K2AuBr4 in P4/mmm, neutral vacancy on the Au sublattice, 28-atom host supercell by PBEsol+D3(BJ) -> density of states within about 0.4 eV of the Fermi level 0.241 states/eV per atom
Ca6Pd5Ag in Cmmm, neutral Ca on the Pd site (site 3 of 3), 36-atom host supercell by GGA-PBEsol -> density of states within about 0.4 eV of the Fermi level 0.380 states/eV per atom